First-principles data

Q: What does PBEsol+DMFT give for AlNiF6 [R-3, no. 148]?
A: The max. long-lived d moment (PM state) is 2.819 Bohr magnetons and the largest equal-time local magnetic moment of any d shell is 2.847 Bohr magnetons.

Task: estimate the PBEsol+DMFT result for TaNiGa [P-6m2].
Answer: max. long-lived d moment (PM state) 0.111 Bohr magnetons, largest equal-time local magnetic moment of any d shell 1.043 Bohr magnetons and quasiparticle mass enhancement 1.201

Task: estimate the PBEsol+DMFT result for Al2ScPd2 [C2/m, no. 12].
Answer: max. long-lived d moment (PM state) 0.014 Bohr magnetons, largest equal-time local magnetic moment of any d shell 0.724 Bohr magnetons and quasiparticle mass enhancement 1.007

Task: estimate the PBEsol+DMFT result for titanium phosphide (TiP) [R3m, no. 160].
Answer: max. long-lived d moment (PM state) 0.099 Bohr magnetons, largest equal-time local magnetic moment of any d shell 1.618 Bohr magnetons and quasiparticle mass enhancement 1.155

Task: estimate the PBEsol+DMFT result for V3Se2 [I4/mmm].
Answer: max. long-lived d moment (PM state) 0.232 Bohr magnetons, largest equal-time local magnetic moment of any d shell 1.922 Bohr magnetons and quasiparticle mass enhancement 1.318

Task: estimate the PBEsol+DMFT result for 2H-niobium disulfide.
Answer: max. long-lived d moment (PM state) 0.237 Bohr magnetons, largest equal-time local magnetic moment of any d shell 1.691 Bohr magnetons and quasiparticle mass enhancement 1.163

Q: What does PBEsol+DMFT give for niobium monoselenide (NbSe) [P-6m2, no. 187]?
A: The max. long-lived d moment (PM state) is 0.152 Bohr magnetons, the largest equal-time local magnetic moment of any d shell is 1.753 Bohr magnetons and the quasiparticle mass enhancement is 1.143.

Q: What does PBEsol+DMFT give for zinc titanium nitride (ZnTiN2) [I-42d, no. 122] (+3% biaxial strain in the (001) plane)?
A: The max. long-lived d moment (PM state) is 0.000 Bohr magnetons and the largest equal-time local magnetic moment of any d shell is 1.338 Bohr magnetons.

Q: What does PBEsol+DMFT give for PdNiAs [P-62m, no. 189]?
A: The max. long-lived d moment (PM state) is 0.062 Bohr magnetons, the largest equal-time local magnetic moment of any d shell is 0.990 Bohr magnetons and the quasiparticle mass enhancement is 1.218.

Task: estimate the PBEsol+DMFT result for Ti2HfGa5 [I4mm, no. 107] (on the lattice of Sc2HfGa5).
Answer: max. long-lived d moment (PM state) 0.231 Bohr magnetons, largest equal-time local magnetic moment of any d shell 1.659 Bohr magnetons and quasiparticle mass enhancement 1.168

Q: What does PBEsol+DMFT give for Ni4AuIn3 [P4/mmm]?
A: The max. long-lived d moment (PM state) is 0.058 Bohr magnetons, the largest equal-time local magnetic moment of any d shell is 0.946 Bohr magnetons and the quasiparticle mass enhancement is 1.342.

Q: What does PBEsol+DMFT give for ZrFe5 [F-43m, no. 216] (at 5 GPa)?
A: The max. long-lived d moment (PM state) is 2.496 Bohr magnetons and the largest equal-time local magnetic moment of any d shell is 2.749 Bohr magnetons.

Q: What does PBEsol+DMFT give for TiAg2Au [I4/mmm]?
A: The max. long-lived d moment (PM state) is 0.701 Bohr magnetons, the largest equal-time local magnetic moment of any d shell is 1.792 Bohr magnetons and the quasiparticle mass enhancement is 1.590.

Task: estimate the PBEsol+DMFT result for Ti4ZnInO2 [P-6m2, no. 187] (+2.4% biaxial strain in the (10-10) plane).
Answer: max. long-lived d moment (PM state) 0.253 Bohr magnetons, largest equal-time local magnetic moment of any d shell 1.647 Bohr magnetons and quasiparticle mass enhancement 1.306

Task: estimate the PBEsol+DMFT result for MoSnO2 [C2/m, no. 12].
Answer: max. long-lived d moment (PM state) 2.135 Bohr magnetons and largest equal-time local magnetic moment of any d shell 2.499 Bohr magnetons

Q: What does PBEsol+DMFT give for LaNiAl3 [I-4m2, no. 119]?
A: The max. long-lived d moment (PM state) is 0.093 Bohr magnetons, the largest equal-time local magnetic moment of any d shell is 0.988 Bohr magnetons and the quasiparticle mass enhancement is 1.160.

Task: estimate the PBEsol+DMFT result for TiNi3 [Fmmm, no. 69].
Answer: max. long-lived d moment (PM state) 0.094 Bohr magnetons, largest equal-time local magnetic moment of any d shell 1.615 Bohr magnetons and quasiparticle mass enhancement 1.427

Task: estimate the PBEsol+DMFT result for HfTiTe4 [P2/m, no. 10] (at 1.5 GPa).
Answer: max. long-lived d moment (PM state) 0.129 Bohr magnetons, largest equal-time local magnetic moment of any d shell 1.542 Bohr magnetons and quasiparticle mass enhancement 1.109

Q: What does PBEsol+DMFT give for NbPt [Pmma, no. 51]?
A: The max. long-lived d moment (PM state) is 0.160 Bohr magnetons, the largest equal-time local magnetic moment of any d shell is 1.742 Bohr magnetons and the quasiparticle mass enhancement is 1.124.

Task: estimate the PBEsol+DMFT result for MnCoNiZn [F-43m, no. 216].
Answer: max. long-lived d moment (PM state) 3.381 Bohr magnetons and largest equal-time local magnetic moment of any d shell 3.562 Bohr magnetons

Q: What does PBEsol+DMFT give for Sr2Ni2GaGe [P4mm, no. 99]?
A: The max. long-lived d moment (PM state) is 0.082 Bohr magnetons, the largest equal-time local magnetic moment of any d shell is 0.974 Bohr magnetons and the quasiparticle mass enhancement is 1.163.

Q: What does PBEsol+DMFT give for TaNb3C4 [Pm-3m, no. 221]?
A: The max. long-lived d moment (PM state) is 0.029 Bohr magnetons, the largest equal-time local magnetic moment of any d shell is 1.652 Bohr magnetons and the quasiparticle mass enhancement is 1.047.

Q: What does PBEsol+DMFT give for BaLaCuO4 [I4mm] (+3% biaxial strain in the (001) plane, other dimensions held)?
A: The max. long-lived d moment (PM state) is 0.167 Bohr magnetons, the largest equal-time local magnetic moment of any d shell is 0.936 Bohr magnetons and the quasiparticle mass enhancement is 1.384.

Task: estimate the PBEsol+DMFT result for titanium diselenide (TiSe2) [R3m, no. 160].
Answer: max. long-lived d moment (PM state) 0.077 Bohr magnetons, largest equal-time local magnetic moment of any d shell 1.471 Bohr magnetons and quasiparticle mass enhancement 1.088

Task: estimate the PBEsol+DMFT result for ZrCoZnIn [F-43m].
Answer: max. long-lived d moment (PM state) 0.286 Bohr magnetons and largest equal-time local magnetic moment of any d shell 1.448 Bohr magnetons

Q: What does PBEsol+DMFT give for CaInVF6 [P312, no. 149]?
A: The max. long-lived d moment (PM state) is 1.964 Bohr magnetons and the largest equal-time local magnetic moment of any d shell is 2.081 Bohr magnetons.

Q: What does PBEsol+DMFT give for MoCo2 [Cmcm]?
A: The max. long-lived d moment (PM state) is 0.264 Bohr magnetons, the largest equal-time local magnetic moment of any d shell is 1.760 Bohr magnetons and the quasiparticle mass enhancement is 1.492.

Task: estimate the PBEsol+DMFT result for TiMoSi3C5 [P3m1].
Answer: max. long-lived d moment (PM state) 0.185 Bohr magnetons, largest equal-time local magnetic moment of any d shell 1.757 Bohr magnetons and quasiparticle mass enhancement 1.112

Task: estimate the PBEsol+DMFT result for SrCaRhGa [R3m, no. 160].
Answer: max. long-lived d moment (PM state) 0.038 Bohr magnetons, largest equal-time local magnetic moment of any d shell 1.048 Bohr magnetons and quasiparticle mass enhancement 1.025

Q: What does PBEsol+DMFT give for Mg2Ni3As [R-3m, no. 166]?
A: The max. long-lived d moment (PM state) is 0.048 Bohr magnetons, the largest equal-time local magnetic moment of any d shell is 0.936 Bohr magnetons and the quasiparticle mass enhancement is 1.229.

Task: estimate the PBEsol+DMFT result for NiInAs [P4/nmm].
Answer: max. long-lived d moment (PM state) 0.056 Bohr magnetons, largest equal-time local magnetic moment of any d shell 0.959 Bohr magnetons and quasiparticle mass enhancement 1.166

Q: What does PBEsol+DMFT give for VFeF6 [R-3] (-1% biaxial strain in the (0001) plane)?
A: The max. long-lived d moment (PM state) is 4.860 Bohr magnetons and the largest equal-time local magnetic moment of any d shell is 4.873 Bohr magnetons.